Computed values

tetragonal manganese nickel nitride in I4/mcm, no. 140
functional: r²SCAN
heat of formation: -0.36 eV/atom

monoclinic sodium magnesium aluminum sulfide (NaMg₂AlS₄) in Cm, no. 8
functional: r²SCAN+rVV10
heat of formation: -1.50 eV/atom

triclinic MnNaB₂O₅ in P1̄, no. 2
functional: r²SCAN+U
heat of formation: -2.42 eV/atom

tetragonal copper mercury indium telluride (CuHg₂InTe₄) in I4̄2m, no. 121
functional: r²SCAN+rVV10
heat of formation: -0.25 eV/atom